La5Mg2Al [I4/mmm] was studied in r2SCAN, where its minimum lanthanum–aluminum bond distance d_min equals 3.46 Å, its minimum La–La interatomic distance equals 3.46 Å and its minimum lanthanum–magnesium bond distance d_min equals 3.46 Å.
K3Pm3US8 [R-3m] was studied in r2SCAN+rVV10, where its minimum uranium–sulfur bond distance d_min equals 2.73 Å, its minimum promethium–sulfur bond distance d_min equals 2.83 Å and its minimum potassium–sulfur bond distance d_min equals 3.20 Å.